First-principles data

With HSE06 on r2SCAN geometries, we obtain for an In atom (bonded to 5 O; to 6 O without the defect; 2.32 Å from the defect) at an O vacancy (charge +2; the missing O was bonded to 2 In, 1 Ga and 1 Zn; nearest metals Ga at 2.2 Å, In at 2.3 Å, In at 2.6 Å, Zn at 3.7 Å and Zn at 3.7 Å) in amorphous InGaZnO4 of low density (5.53 g/cm³) (remark: such values missed their lab check, which had only other elements; a learned potential made the glass; includes a lasting rearrangement of the glass) a quadrupole coupling C_Q of ¹¹⁵In of 132 MHz.